First-principles data

* Ba2SrHf2O7 (I4/mmm), La substituting for Ba, 1 in 4: PBEsol (remark: doubtful) net spin moment of the cell 0.119 μB, largest spin moment on one atom 0.029 μB